Relaxed structures from a DFT study of C on Se's site beside a vacancy of Se in the same plane in free-standing monolayer 2H-MoSe2

They can include metastable forms and reference structures, such as a clean host or a free molecule. Learned potentials proposed many of the starting structures, and made any amorphous part.

A slab (CMo36Se70, charge +2), relaxed in rev-vdW-DF2:
107
Lattice="19.8217 0 0 -9.9108 17.1661 0 0 0 19" pbc="T T F"
Se -0.015 1.91 7.666
Se -1.69 4.805 7.676
Se 1.648 4.827 7.803
Se -3.337 7.641 7.846
Se 0.01 7.639 7.84
Se 3.331 1.909 7.868
Se 16.539 1.928 7.851
Se 14.852 4.797 7.871
Se 3.308 7.633 7.946
Se 13.192 7.63 7.945
Se -4.965 10.49 7.928
Se -1.653 10.511 7.91
Se 1.662 10.497 7.94
Se -6.601 13.334 7.936
Se 9.902 13.329 7.936
Se -3.292 13.359 7.939
Se 0.013 13.364 7.948
Se -8.222 16.178 7.862
Se -4.925 16.205 7.92
Se 4.951 16.214 7.936
Se 8.218 16.183 7.87
Se 6.622 1.922 7.96
Se 9.92 1.92 7.973
Se 13.225 1.929 7.954
Se 4.947 4.779 7.955
Se 8.252 4.774 7.987
Se 11.554 4.776 7.969
Se 6.604 7.626 7.982
Se 9.898 7.621 7.98
Se 4.953 10.48 7.973
Se 8.248 10.475 7.978
Se 11.556 10.479 7.959
Se 6.598 13.332 7.959
Se 3.308 13.356 7.969
Se -1.637 16.227 7.96
Se 1.666 16.229 7.967
Mo 1.577 2.889 9.438
Mo -1.581 2.973 9.404
Mo -3.237 5.7 9.449
Mo -0.111 5.659 9.411
Mo 19.813 0.008 9.476
Mo -1.657 8.546 9.526
Mo 3.298 0.002 9.558
Mo 6.602 0.009 9.622
Mo 9.924 0.012 9.641
Mo 13.248 0.025 9.627
Mo 16.544 0.032 9.57
Mo 4.919 2.853 9.605
Mo 11.58 2.873 9.644
Mo 14.951 2.895 9.562
Mo 3.237 5.704 9.59
Mo 13.24 5.726 9.612
Mo -4.947 8.572 9.592
Mo 1.626 8.562 9.589
Mo 4.939 8.571 9.647
Mo 11.558 8.58 9.641
Mo -6.604 11.438 9.621
Mo -3.31 11.437 9.598
Mo 0 11.439 9.607
Mo 3.301 11.44 9.639
Mo 6.6 11.442 9.649
Mo 9.911 11.441 9.635
Mo -8.266 14.316 9.585
Mo -4.957 14.306 9.607
Mo -1.642 14.308 9.624
Mo 1.655 14.315 9.637
Mo 4.972 14.322 9.632
Mo 8.264 14.321 9.602
Mo 8.264 2.864 9.653
Mo 6.583 5.72 9.654
Mo 9.913 5.722 9.66
Mo 8.254 8.577 9.66
C -0.03 1.864 10.166
Se 3.173 1.927 11.197
Se 16.727 2.04 11.183
Se 1.433 4.703 11.173
Se 15.012 4.789 11.22
Se -3.25 7.54 11.195
Se -0.075 7.494 11.179
Se -1.656 10.435 11.244
Se -8.293 16.272 11.221
Se 8.295 16.286 11.237
Se 6.574 1.914 11.298
Se 9.928 1.914 11.323
Se 13.298 1.952 11.277
Se 4.879 4.757 11.289
Se 8.245 4.768 11.33
Se 11.603 4.776 11.315
Se 3.245 7.598 11.285
Se 6.586 7.623 11.333
Se 9.917 7.628 11.334
Se 13.242 7.625 11.292
Se -4.94 10.469 11.282
Se 1.626 10.457 11.287
Se 4.94 10.483 11.323
Se 8.259 10.496 11.324
Se 11.573 10.494 11.31
Se -3.304 13.343 11.282
Se -0.001 13.337 11.299
Se -6.617 13.365 11.278
Se 3.311 13.36 11.308
Se 6.625 13.374 11.305
Se 9.914 13.373 11.284
Se -4.984 16.223 11.272
Se -1.656 16.217 11.301
Se 1.68 16.231 11.307
Se 5.005 16.258 11.288

A slab (CMo36Se70, charge +1, net moment 1 μB), relaxed in rev-vdW-DF2:
107
Lattice="19.8217 0 0 -9.9108 17.1661 0 0 0 19" pbc="T T F"
Se -0.016 1.903 7.66
Se -1.682 4.806 7.691
Se 1.643 4.822 7.817
Se 3.337 1.902 7.873
Se 16.531 1.92 7.85
Se 14.856 4.796 7.879
Se -3.334 7.638 7.86
Se 0.012 7.639 7.852
Se -4.964 10.49 7.942
Se -1.65 10.508 7.923
Se -6.6 13.335 7.949
Se -3.293 13.355 7.95
Se -8.227 16.179 7.877
Se -4.926 16.204 7.93
Se 4.952 16.213 7.946
Se 8.226 16.186 7.889
Se 6.623 1.918 7.965
Se 9.919 1.92 7.982
Se 13.223 1.924 7.957
Se 4.943 4.779 7.963
Se 8.251 4.775 7.994
Se 11.554 4.776 7.976
Se 3.307 7.632 7.956
Se 6.601 7.626 7.994
Se 9.897 7.625 7.992
Se 13.195 7.63 7.955
Se 1.662 10.496 7.953
Se 4.954 10.482 7.987
Se 8.249 10.478 7.99
Se 11.553 10.482 7.972
Se 6.598 13.335 7.973
Se 9.902 13.334 7.95
Se 0.013 13.362 7.962
Se 3.309 13.354 7.98
Se -1.635 16.223 7.968
Se 1.663 16.225 7.976
Mo 1.572 2.866 9.439
Mo -1.587 2.953 9.4
Mo -0.105 5.668 9.427
Mo -0.005 0.035 9.487
Mo -3.234 5.697 9.46
Mo -1.657 8.544 9.538
Mo 3.299 0.001 9.565
Mo 6.605 0.006 9.628
Mo 9.923 0.011 9.649
Mo 13.244 0.022 9.633
Mo 16.542 0.036 9.579
Mo 4.925 2.854 9.607
Mo 11.584 2.873 9.648
Mo 14.947 2.894 9.563
Mo 3.233 5.705 9.598
Mo 13.241 5.723 9.619
Mo -4.946 8.569 9.601
Mo 1.627 8.561 9.6
Mo -6.605 11.438 9.632
Mo -3.306 11.435 9.61
Mo 0.001 11.437 9.618
Mo 9.909 11.445 9.647
Mo -8.263 14.315 9.598
Mo -4.954 14.306 9.617
Mo -1.645 14.307 9.633
Mo 1.658 14.313 9.646
Mo 4.969 14.322 9.643
Mo 8.262 14.322 9.615
Mo 8.259 2.864 9.657
Mo 6.581 5.717 9.661
Mo 9.912 5.722 9.666
Mo 4.937 8.571 9.657
Mo 8.251 8.578 9.671
Mo 11.561 8.58 9.65
Mo 3.299 11.44 9.65
Mo 6.602 11.443 9.661
C -0.043 1.898 10.207
Se 3.176 1.925 11.201
Se 16.717 2.037 11.192
Se 1.431 4.693 11.177
Se 15.012 4.784 11.225
Se -3.248 7.535 11.208
Se -0.071 7.5 11.193
Se -8.294 16.277 11.225
Se 8.298 16.295 11.241
Se 6.572 1.911 11.303
Se 9.928 1.916 11.325
Se 13.3 1.95 11.281
Se 4.876 4.752 11.294
Se 8.244 4.766 11.335
Se 11.603 4.775 11.319
Se 3.245 7.594 11.295
Se 6.584 7.62 11.34
Se 9.916 7.628 11.339
Se 13.244 7.622 11.299
Se -1.654 10.433 11.256
Se -4.939 10.467 11.29
Se 1.626 10.456 11.297
Se 4.94 10.483 11.332
Se 8.259 10.496 11.335
Se 11.571 10.494 11.318
Se -3.305 13.341 11.292
Se -0.001 13.339 11.305
Se -6.614 13.365 11.287
Se 3.311 13.36 11.318
Se 6.622 13.376 11.315
Se 9.915 13.379 11.295
Se -4.982 16.225 11.278
Se -1.655 16.216 11.308
Se 1.678 16.23 11.313
Se 5.003 16.26 11.294

A slab (CMo36Se70), relaxed in rev-vdW-DF2:
107
Lattice="19.8217 0 0 -9.9108 17.1661 0 0 0 19" pbc="T T F"
Se -0.017 1.893 7.645
Se -1.674 4.808 7.698
Se 16.523 1.91 7.844
Se 1.632 4.82 7.841
Se 3.343 1.896 7.876
Se 14.86 4.796 7.889
Se -3.328 7.636 7.879
Se 0.012 7.637 7.874
Se -1.648 10.507 7.943
Se -8.231 16.181 7.895
Se -4.926 16.201 7.943
Se 8.231 16.186 7.904
Se 6.623 1.914 7.975
Se 9.918 1.919 7.996
Se 13.22 1.919 7.965
Se 4.939 4.78 7.976
Se 8.25 4.776 8.008
Se 11.555 4.777 7.988
Se 3.304 7.631 7.975
Se 6.598 7.627 8.012
Se 9.897 7.628 8.01
Se 13.197 7.632 7.97
Se -4.963 10.491 7.962
Se 1.661 10.494 7.974
Se 4.953 10.483 8.009
Se 8.248 10.482 8.01
Se 11.552 10.486 7.993
Se -6.598 13.336 7.965
Se 6.596 13.337 7.99
Se 9.903 13.34 7.97
Se -3.292 13.352 7.968
Se 0.013 13.359 7.981
Se 3.308 13.35 7.997
Se -1.634 16.218 7.981
Se 1.66 16.22 7.988
Se 4.95 16.21 7.96
Mo 1.566 2.837 9.439
Mo -1.59 2.936 9.381
Mo -0.009 0.061 9.49
Mo -3.223 5.689 9.47
Mo -0.112 5.674 9.454
Mo 3.302 0.005 9.573
Mo 6.608 0.002 9.639
Mo 13.238 0.017 9.644
Mo 16.542 0.045 9.584
Mo 4.926 2.853 9.613
Mo 14.948 2.891 9.565
Mo 3.228 5.703 9.613
Mo 13.244 5.721 9.629
Mo -1.655 8.546 9.558
Mo -4.944 8.566 9.615
Mo 1.627 8.561 9.62
Mo -6.603 11.44 9.649
Mo -3.302 11.434 9.63
Mo 0 11.436 9.638
Mo -8.256 14.317 9.613
Mo -4.952 14.306 9.632
Mo -1.647 14.305 9.649
Mo 8.257 14.328 9.628
Mo 9.922 0.008 9.661
Mo 8.256 2.864 9.668
Mo 11.586 2.873 9.656
Mo 6.58 5.716 9.675
Mo 9.913 5.721 9.679
Mo 4.935 8.57 9.677
Mo 8.249 8.58 9.688
Mo 11.565 8.58 9.666
Mo 3.296 11.439 9.67
Mo 6.602 11.445 9.681
Mo 9.907 11.45 9.666
Mo 1.659 14.312 9.662
Mo 4.965 14.321 9.659
C -0.049 1.942 10.243
Se 3.176 1.924 11.211
Se 16.717 2.041 11.196
Se 1.423 4.674 11.183
Se 15.018 4.776 11.231
Se -3.243 7.525 11.224
Se -0.071 7.502 11.216
Se -8.3 16.289 11.225
Se 8.3 16.311 11.243
Se 6.569 1.908 11.312
Se 9.929 1.917 11.332
Se 13.305 1.947 11.285
Se 4.873 4.745 11.304
Se 8.245 4.764 11.345
Se 11.607 4.773 11.329
Se 3.243 7.588 11.313
Se 13.248 7.618 11.312
Se -1.654 10.433 11.275
Se -4.938 10.464 11.305
Se 1.626 10.455 11.316
Se 4.94 10.483 11.349
Se 11.571 10.497 11.333
Se -3.306 13.342 11.308
Se -0.001 13.341 11.32
Se -6.612 13.369 11.304
Se 3.311 13.361 11.335
Se 6.621 13.383 11.33
Se 9.916 13.39 11.308
Se -4.983 16.229 11.287
Se -1.655 16.216 11.321
Se 1.676 16.231 11.327
Se 5.006 16.266 11.301
Se 6.583 7.617 11.355
Se 9.918 7.628 11.351
Se 8.26 10.5 11.352

A slab (CMo36Se70, charge -1, net moment 1 μB), relaxed in rev-vdW-DF2:
107
Lattice="19.8217 0 0 -9.9108 17.1661 0 0 0 19" pbc="T T F"
Se -0.007 1.883 7.63
Se -1.667 4.775 7.745
Se 3.335 1.897 7.897
Se 16.518 1.901 7.869
Se 1.627 4.81 7.869
Se 14.87 4.79 7.921
Se -3.321 7.632 7.907
Se 0.009 7.623 7.909
Se -8.242 16.19 7.92
Se 8.243 16.197 7.927
Se 6.619 1.912 7.992
Se 9.916 1.915 8.014
Se 13.219 1.914 7.983
Se 4.94 4.779 7.989
Se 8.253 4.774 8.026
Se 11.56 4.775 8.008
Se 3.301 7.63 7.995
Se 6.599 7.629 8.031
Se 9.902 7.629 8.031
Se 13.204 7.632 7.994
Se -4.96 10.49 7.989
Se -1.647 10.504 7.969
Se 1.658 10.49 7.997
Se 4.953 10.485 8.03
Se 8.251 10.485 8.031
Se 11.556 10.488 8.016
Se -6.601 13.342 7.988
Se 3.307 13.348 8.018
Se 6.601 13.344 8.011
Se 9.905 13.342 7.992
Se -3.294 13.352 7.991
Se 0.011 13.357 8.003
Se -4.931 16.202 7.963
Se -1.637 16.216 8.001
Se 1.658 16.216 8.007
Se 4.951 16.208 7.978
Mo -1.529 2.877 9.414
Mo -0.002 0.105 9.515
Mo 1.547 2.826 9.457
Mo -3.207 5.702 9.504
Mo -0.116 5.667 9.493
Mo 3.3 0.005 9.593
Mo 16.54 0.033 9.601
Mo 4.927 2.856 9.63
Mo 14.929 2.889 9.589
Mo 3.24 5.701 9.631
Mo -1.654 8.55 9.589
Mo -4.938 8.565 9.641
Mo 1.626 8.558 9.644
Mo -8.26 14.318 9.637
Mo 8.265 14.329 9.65
Mo 6.605 0.001 9.658
Mo 9.919 0.005 9.68
Mo 13.235 0.012 9.662
Mo 8.255 2.86 9.685
Mo 11.584 2.868 9.674
Mo 6.582 5.715 9.69
Mo 9.915 5.719 9.697
Mo 13.245 5.722 9.65
Mo 4.935 8.571 9.694
Mo 8.251 8.58 9.706
Mo 11.568 8.581 9.688
Mo -6.601 11.444 9.672
Mo -3.3 11.436 9.654
Mo 0 11.436 9.662
Mo 3.295 11.438 9.69
Mo 6.603 11.449 9.699
Mo 9.909 11.451 9.687
Mo -4.953 14.308 9.654
Mo -1.648 14.305 9.67
Mo 1.657 14.309 9.682
Mo 4.963 14.32 9.678
C -0.04 1.961 10.37
Se 3.169 1.929 11.228
Se 16.704 2.028 11.197
Se 1.443 4.667 11.208
Se -0.071 7.499 11.248
Se -8.308 16.3 11.249
Se 6.565 1.908 11.329
Se 9.926 1.914 11.349
Se 13.296 1.94 11.306
Se 4.877 4.744 11.321
Se 11.608 4.769 11.347
Se 15.02 4.776 11.251
Se -3.236 7.531 11.263
Se 3.246 7.584 11.332
Se 13.251 7.616 11.334
Se -1.652 10.437 11.301
Se -4.936 10.466 11.328
Se 1.626 10.453 11.338
Se -3.307 13.345 11.33
Se -0.002 13.341 11.342
Se -6.613 13.374 11.327
Se 6.625 13.388 11.348
Se 9.917 13.391 11.331
Se -4.988 16.233 11.307
Se -1.658 16.216 11.34
Se 1.674 16.228 11.346
Se 5.006 16.263 11.32
Se 8.311 16.319 11.264
Se 8.245 4.762 11.36
Se 6.584 7.616 11.37
Se 9.919 7.626 11.369
Se 4.942 10.484 11.366
Se 8.26 10.5 11.37
Se 11.573 10.498 11.354
Se 3.31 13.36 11.354

A slab (CMo36Se70, charge -2), relaxed in rev-vdW-DF2:
107
Lattice="19.8217 0 0 -9.9108 17.1661 0 0 0 19" pbc="T T F"
Se 0.005 1.868 7.618
Se -1.666 4.743 7.78
Se 3.333 1.9 7.912
Se 16.513 1.901 7.88
Se 1.622 4.803 7.891
Se 14.872 4.793 7.944
Se -3.317 7.628 7.928
Se 0.004 7.608 7.938
Se -8.247 16.189 7.937
Se 8.254 16.201 7.938
Se 6.619 1.91 8.003
Se 9.915 1.912 8.025
Se 13.216 1.911 7.99
Se 4.944 4.779 7.997
Se 8.255 4.772 8.038
Se 11.563 4.775 8.022
Se 3.297 7.63 8.008
Se 6.598 7.63 8.044
Se 9.904 7.63 8.047
Se 13.207 7.635 8.012
Se -4.957 10.49 8.009
Se -1.648 10.501 7.988
Se 1.654 10.485 8.015
Se 4.952 10.488 8.043
Se 8.252 10.487 8.046
Se 11.56 10.489 8.033
Se -6.6 13.343 8.005
Se 3.305 13.347 8.031
Se 6.603 13.349 8.023
Se 9.908 13.342 8.008
Se -3.296 13.352 8.008
Se 0.009 13.354 8.019
Se -4.935 16.203 7.979
Se -1.64 16.214 8.015
Se 1.656 16.213 8.02
Se 4.953 16.209 7.988
Mo -1.478 2.825 9.437
Mo 0.005 0.128 9.531
Mo 1.54 2.817 9.47
Mo -3.197 5.712 9.529
Mo -0.129 5.657 9.526
Mo 3.298 0.006 9.608
Mo 16.543 0.029 9.608
Mo 4.934 2.859 9.642
Mo 14.905 2.896 9.604
Mo 3.255 5.703 9.642
Mo -1.657 8.553 9.612
Mo 6.604 0 9.672
Mo 9.918 0.002 9.692
Mo 13.232 0.01 9.672
Mo 8.254 2.857 9.696
Mo 11.581 2.863 9.684
Mo 6.584 5.714 9.699
Mo 9.917 5.717 9.709
Mo 13.243 5.726 9.666
Mo -4.934 8.566 9.661
Mo 1.624 8.554 9.663
Mo 4.933 8.573 9.707
Mo 8.251 8.581 9.719
Mo 11.57 8.584 9.704
Mo -6.599 11.446 9.691
Mo -3.298 11.438 9.673
Mo -0.002 11.436 9.679
Mo 3.293 11.438 9.704
Mo 6.603 11.452 9.712
Mo 9.911 11.45 9.702
Mo -8.259 14.312 9.656
Mo -4.953 14.31 9.671
Mo -1.648 14.305 9.685
Mo 1.655 14.308 9.696
Mo 4.961 14.321 9.689
Mo 8.269 14.327 9.664
C -0.031 1.971 10.441
Se 3.166 1.935 11.241
Se 16.694 2.029 11.189
Se 1.467 4.661 11.223
Se 6.565 1.908 11.343
Se 13.289 1.936 11.32
Se 4.883 4.744 11.333
Se 15.018 4.78 11.266
Se -3.231 7.533 11.293
Se -0.074 7.494 11.274
Se 3.248 7.58 11.346
Se -1.652 10.44 11.321
Se -4.934 10.466 11.347
Se -3.307 13.348 11.347
Se -6.612 13.377 11.346
Se 9.917 13.391 11.346
Se -4.992 16.237 11.322
Se -8.313 16.303 11.266
Se 5.011 16.266 11.328
Se 8.32 16.324 11.276
Se 9.924 1.912 11.361
Se 8.246 4.761 11.37
Se 11.607 4.766 11.359
Se 6.583 7.615 11.38
Se 9.919 7.626 11.381
Se 13.251 7.617 11.35
Se 1.626 10.451 11.354
Se 4.942 10.486 11.378
Se 8.259 10.501 11.382
Se 11.573 10.499 11.371
Se -0.002 13.342 11.357
Se 3.31 13.361 11.366
Se 6.625 13.392 11.36
Se -1.659 16.216 11.353
Se 1.674 16.227 11.358
